DFT results

We ran harmonic transition-state theory on optB88-vdW//rev-vdW-DF2 on the reaction HCOOH* → HCOO* + H* on Ru(0001) precovered with 2.9 tmm per nm² (1.02 nm² cell, tmm: trimethylenemethane) (remark: the same calculation in rev-vdW-DF2 missed its lab check on clean surfaces' barriers; the barrier may be too high, as the path starts above the reactants' lowest state; any barrier to entering the layer is left out) and found that its log10 of the reactive uptake coefficient at 300 °C, excluding site blocking by the layer is -3.1.

We ran harmonic transition-state theory on RPBE//rev-vdW-DF2 on the bond-breaking step RhCl3* → RhCl2* + Cl* on boron-precovered rhodium (111), 23.8 B nm⁻² (1.01 nm² cell) (remark: the layer has a lower arrangement that the search missed; the saddle has no imaginary mode on a rigid slab; the surface itself rearranges; counts from the reactant's rearranged layer; the saddle is mainly another motion than the bond's breaking; may be too fast, as any rise to the separated fragments isn't counted) and found that its log10 of the probability of reaction per surface impingement from the gas at 300 °C is 0.0.